According to r²SCAN, an In atom (with a share of the trapped electrons; neighbours O at 2.09, 2.11 and 2.13 Å; nearest metal Zn at 2.74 Å; 1.59 Å from the defect) at an O vacancy (charge 0; the missing O was bonded to 2 In and 1 Zn; nearest metals In at 1.6 Å, Zn at 1.6 Å, In at 2.1 Å, Zn at 2.9 Å and Zn at 3.2 Å) in amorphous InZnO_x (In/Zn = 1/2) (remark: not checked against measurements; a learned potential made the glass; with the core hole its sign may differ) has an In 1s binding energy shift in the initial-state approximation, relative to the In mean in the pristine film of 0.56 eV and an initial-state ΔBE(In 1s) vs. the same atom without the defect of 0.58 eV. According to GGA-PBEsol, Sb substituting for Si at the coincidence interface of Si-terminated NiSi2(111) with Ti-terminated TiN(111) (one solute atom per 0.88 nm², matched at 7:12 surface cells, rotated by 10.9°, TiN strained by -2.8% and -2.8%) (remark: the same calculation in r2SCAN missed its lab check; an idealized interface, with no sites tried inside the TiN; the conductor would break within itself first) has a ΔW_sep per solute atom (Rice-Wang), solute on the NiSi2 fracture surface, negative for embrittlement of -1.28 eV.